DFT results

Ca2FeRu3Si2P2 (Ima2) by r2SCAN → mean density of states in a window of roughly ±0.4 eV centred on E_F 0.489 states/eV per atom, ΔE relative to the C2 configuration -3.973 meV/atom
Co2Cu5Ni5 (C2/m), on the lattice of Co2Pt5Ni5 by r2SCAN → mean density of states in a window of roughly ±0.4 eV centred on E_F 0.939 states/eV per atom, spin polarisation near the Fermi level -63.04 %, maximum site-projected spin moment 2.133 μ_B
Ta2Ni3PdAu2 (Ibam), Ibam ordering, 50% unlike pairs by vdW-DF2 → mean density of states in a window of roughly ±0.4 eV centred on E_F 0.749 states/eV per atom
1T'-molybdenum(IV) telluride, at 2 GPa by LDA → mean density of states in a window of roughly ±0.4 eV centred on E_F 0.392 states/eV per atom
Fe9Se8 (Fm-3m) by OFR2 (remark: doubtful) → mean density of states in a window of roughly ±0.4 eV centred on E_F 0.927 states/eV per atom, spin polarisation near the Fermi level -39.22 %, maximum site-projected spin moment 2.045 μ_B
CaLaY2Te4 (P2/m) by optB86b-vdW → mean density of states in a window of roughly ±0.4 eV centred on E_F 0.563 states/eV per atom
MnAu8Cu2 (C2/m), +1.5% (100) biaxial strain by WC → mean density of states in a window of roughly ±0.4 eV centred on E_F 0.311 states/eV per atom, spin polarisation near the Fermi level -8.09 %, maximum site-projected spin moment 4.145 μ_B
Ni3PdPt4Pb4 (I4mm), +1.5% (100) biaxial strain by BLYP → mean density of states in a window of roughly ±0.4 eV centred on E_F 0.806 states/eV per atom